Calculated properties

r2SCAN+U+rVV10 shifted to the HSE06 gap run on (NH4)2VF5 [Pnma, No. 62] finished: photon energy at which the direct absorption coefficient reaches 1 μm⁻¹ = 6.28 eV, calculated onset–gap separation (E_onset − E_gap) = 2.49 eV, photon energy at which the direct absorption coefficient reaches 10 μm⁻¹ = 7.49 eV, direct contribution to the absorption coefficient at 589 nm = 0.00 per μm, theoretical maximum power conversion efficiency of a 0.5 μm thick solar cell from direct absorption = 0.0 %